r2SCANh run on 4H-BaSrMn₂O₆ (remark: not the ground state; doubtful: it includes the strain energy of another functional's geometry) finished: mixing enthalpy with respect to P63/mmc SrMnO₃ and P63/mmc BaMnO₃ = 26.63 meV per atom